{"compound": "MoFe4", "space_group": "I4/m", "system": "neutral iron vacancy, 25-atom simulation cell, Mo-rich chemical potentials", "method": "PET-OMat-S (machine-learned potential)", "formation energy [eV]": 2.1}
{"compound": "HoAsO4", "space_group": "I41/amd", "system": "(110) surface, 7.5 Å film", "method": "DFT (PBEsol)", "mean distance to the nearest neighbour [Å]": 1.795, "distance between the film's outermost nuclei [Å]": 6.913, "shortest distance between two atoms [Å]": 1.694}
{"compound": "CoNiCu", "space_group": "P4/nmm", "system": "(100) surface plane, 6.2 Å slab", "method": "DFT-LDA", "remark": "doubtful: it includes the strain energy of another functional's geometry", "surface energy [J/m²]": 3.2}
{"compound": "Cd2Hg2SSe3", "space_group": "Pm", "system": "selenium-site tellurium (site 1 of 3), sublattice concentration 1/12", "method": "r2SCAN meta-GGA", "substitution energy [eV]": 0.3}
{"compound": "MnTi2O4", "space_group": "I41/amd", "system": "neutral titanium vacancy, calculated in a cell of 28 atoms", "method": "AM05", "density of states within about 0.4 eV of the Fermi level [states/eV per atom]": 0.389, "spin polarisation near the Fermi level [%]": -55.65, "net spin moment of the cell [μB]": 16.09, "largest spin moment on one atom [μB]": 4.137}
{"compound": "GaAl2PAs2", "space_group": "Immm", "system": "(100) surface, 7.2 Å film", "method": "r2SCAN meta-GGA", "surface energy [J/m²]": 0.6}
{"compound": "Sb4S3SeTe2", "space_group": "R3m", "system": "sulfur-site iodine (site 2 of 3), with 16.7% iodine", "method": "r2SCAN+D3(BJ)", "remark": "doubtful", "net spin moment of the cell [μB]": 0.389, "largest spin moment on one atom [μB]": 0.084}
{"compound": "YRh4Ga6", "space_group": "P-6m2", "method": "r2SCAN+SOC", "density of states within about 0.4 eV of the Fermi level [states/eV per atom]": 0.378}
{"compound": "Ti2MoAu", "space_group": "Fm-3m", "system": "neutral gold vacancy, pure-element reservoirs, 32-atom supercell", "method": "DFT (PBEsol)", "formation energy [eV]": 2.6}
{"compound": "AuAg3", "space_group": "C2/m", "system": "neutral silver vacancy (next to 9 Ag and 3 Au), 36-atom simulation cell, Ag-rich chemical potentials", "method": "DFT (PBEsol)", "formation energy [eV]": 0.9}
{"compound": "BaCu2Al3", "space_group": "Cmcm", "system": "Au substituting for Cu, 1 in 8", "method": "r2SCAN+rVV10", "substitution energy [eV]": -0.6}
{"compound": "Ca4Sn3GeN8", "space_group": "R-3m", "system": "tin-site antimony, sublattice concentration 1/6", "method": "HSE06 hybrid DFT", "theoretical widest gap near the Fermi level [eV]": 2.087, "theoretical gap between filled and empty levels [eV]": 0.000}